First-principles data

## Cs₂CoBr₂F₂ (space group C2/m)
r2SCAN+U+rVV10 results
calculated electronic band gap: 3.55 eV

## Fe₂(TeO₃)Cl₂ (space group P2₁/m)
HSE06 results
calculated electronic band gap: 3.25 eV

## CrHf₃Te₈ (space group R-3m)
HSE06 results
calculated electronic band gap: 0.00 eV

## CuAg₄Ga₇ (space group P-3m1)
r2SCAN results
calculated electronic band gap: 0.00 eV

## MnPd₃Zn₁₂ (space group P4/mmm)
r2SCAN results
calculated electronic band gap: 0.00 eV

## Sr₃GaRhO₆ (space group R-3c)
HSE06 results
calculated electronic band gap: 3.92 eV

## Ba₂Au₇As (space group P-4m2)
HSE06 results
calculated electronic band gap: 0.00 eV

## K₂CrCl₄ (space group I4/mmm)
HSE06 results
calculated electronic band gap: 0.63 eV

## Sr₂InN₂ (space group Cmce)
HSE06 results
calculated electronic band gap: 0.00 eV

## ZnFeSn₂O₆ (space group P1)
GW (G0W0 from HSE06) results
calculated electronic band gap: 1.59 eV

## Ca₂BiVO₆ (space group Cmc2₁)
HSE06 results
calculated electronic band gap: 4.20 eV

## BaAg₄In₂ (space group I4/mcm)
r2SCAN results
calculated electronic band gap: 0.00 eV

## C₁₂H₁₀CoN₈ (space group P-1)
HSE06 results
calculated electronic band gap: 2.77 eV

## CaGe₃S₄ (space group Pm)
HSE06 results
calculated electronic band gap: 1.10 eV

## Mg₂Pb (space group Fm-3m)
HSE06 results
calculated electronic band gap: 0.22 eV

## ScTe2 (space group C2/m)
HSE06 results
calculated electronic band gap: 0.00 eV